Computed values

| crystal | symmetry | system | theory | result |
|---|---|---|---|---|
| Al₂AsSb | P3m1 | - | MACE-MPA-0 (machine-learned potential) | lowest zone-center optical phonon frequency (negative if imaginary) 64.24 cm^-1 |
| aluminum gallium nitride (AlGa₂N₃) | Imm2 | - | GGA-PBEsol | lowest zone-center optical phonon frequency (negative if imaginary) 173.5 cm^-1 |
| Ta-W-Rh compound TaWRh₆ | P4/mmm | - | GGA-PBE | lowest zone-center optical phonon frequency (negative if imaginary) 99.49 cm^-1 |
| lead(II) oxide (PbO) | P4/nmm | on the lattice of SnO | r2SCAN+rVV10 | lowest zone-center optical phonon frequency (negative if imaginary) 98.68 cm^-1 |
| magnesium mercury iodide (MgHgI₄) | P-4m2 | - | PBE+D3 | lowest zone-center optical phonon frequency (negative if imaginary) 16.52 cm^-1 |
| CaF2-type platinum dialuminide | - | -1% biaxial strain in the (001) plane | GGA-PBEsol | lowest zone-center optical phonon frequency (negative if imaginary) 244.4 cm^-1 |
| molybdenum phosphide (MoP) | P6₃/mmc | +3% biaxial strain in the (0001) plane, other dimensions held | SevenNet-l3i5 (machine-learned potential) | lowest zone-center optical phonon frequency (negative if imaginary) 56.51 cm^-1 |
| Cd₂Mg₆S₇Se | Cm | - | PET-OMAD-S (machine-learned potential) | lowest zone-center optical phonon frequency (negative if imaginary) 40.87 cm^-1 |
| Cu₈SbAs₃ | Amm2 | - | PET-OMAD-S (machine-learned potential) | lowest zone-center optical phonon frequency (negative if imaginary) 42.25 cm^-1 |
| calcium zinc oxide (CaZnO₂) | R-3m | - | GGA-PBEsol | lowest zone-center optical phonon frequency (negative if imaginary) 114.1 cm^-1 |
| cubic BaTiO3 | Pm-3m | - | PET-OMAD-S (machine-learned potential) | lowest zone-center optical phonon frequency (negative if imaginary) -189.8 cm^-1 |
| tetragonal yttrium oxychloride | P4/nmm | +3.38% shear strain between [001] and [100] | DFT-LDA | lowest zone-center optical phonon frequency (negative if imaginary) 107.5 cm^-1; ε∞ (isotropic average) 4.502; direction-averaged n(0) 2.122 |
| barium scandium tin oxide (BaSc₂SnO₆) | R32 | - | MACE-MPA-0 (machine-learned potential) | lowest zone-center optical phonon frequency (negative if imaginary) -168.4 cm^-1 |
| rocksalt indium arsenide | Fm-3m | +1.6% biaxial strain in the (111) plane | GGA-PBEsol | lowest zone-center optical phonon frequency (negative if imaginary) 113.4 cm^-1 |
| potassium zinc telluride (K₆ZnTe₄) | P6₃mc | - | PET-OMat-S (machine-learned potential) | lowest zone-center optical phonon frequency (negative if imaginary) 38.70 cm^-1 |
| cubic perovskite cesium lead iodide | - | at 4 GPa | PBE+D3(BJ) | lowest zone-center optical phonon frequency (negative if imaginary) -38.14 cm^-1 |